Simulation summary

r2SCAN+rVV10//rev-vdW-DF2 predicts that Pt3Si (C2/m) has a formation energy of -0.53 eV per atom. When Pt3Si (phase not stated) is measured, the formation enthalpy is -211 kJ/mol (298 K).
RPBE//rev-vdW-DF2 predicts that the reaction SiBr2Cl* → SiBr2* + Cl* on Si-terminated tetragonal WSi2(112) has an E_TS − E_IS, with the adsorbed reactant as initial state of 0.55 eV.
ωB97X-D3(BJ) predicts that the product complex for the gas-phase ligand-exchange reaction AlH(CH3)2 + SiH2I2 → Al(CH3)2I + SiH3I (S = 0) has a r(Si–H) for the bond made in the reaction of 1.47 Å and a MBO(Si–H) for the bond formed during the reaction of 0.95.
ωB97M-V//ωB97X-D3(BJ) gives gaseous GeMeI3 (name: triiodo(methyl)germane) an I 5p AO contribution to the excess-electron MO (optimized anion) of 55 %, a Ge 4s AO contribution to the excess-electron MO (optimized anion) of 25 %, a Ge 4p AO contribution to the excess-electron MO (optimized anion) of 12 % and an RMS radius of the excess-electron orbital in the relaxed anion of 2.8 Å.
DFT-PBEsol predicts that Cu substituting for Si at the (101) twin boundary in MnP-type NiSi (one solute atom per 1.01 nm²) (remark: not checked against measurements; the fracture surfaces are metastable) has a Rice-Wang ΔW_sep per solute, most favorable free-surface site on either side of the fracture (< 0 embrittling) of -0.27 eV.
DFT-r2SCAN gives a single H atom inserted into amorphous WN (averaged over structural models, ZPE neglected) (remark: not checked against measurements; for H in metallic glasses such barriers are mostly above the measured ones; a learned potential made the glass) a permeation activation energy E_P per atom with respect to H2 gas of 1.28 eV and a diffusion barrier of 1.64 eV.
scalar-relativistic r2SCAN predicts that a single gas-phase pair of neutral H and Ar atoms (stationary Ar atom bombarded by H at the stated lab energy, classical treatment, repulsive wall only, lowest state found) (remark: not checked against measurements) has a nuclear stopping cross-section ε_n at an incident energy of 103 eV of 3.92 eV Å², a nuclear stopping cross-section ε_n at an incident energy of 308 eV of 4.82 eV Å², a nuclear stopping cross-section ε_n at an incident energy of 1025 eV of 4.45 eV Å² and a nuclear stopping cross-section ε_n at an incident energy of 3076 eV of 3.45 eV Å².
rev-vdW-DF2 predicts that Ru(0001) with adsorbed CH3C(CH)CHC(CH3)CH2O (remark: this method missed its lab check) has a formation energy referenced to gas-phase CH4, H2O and H2 of 4.54 eV.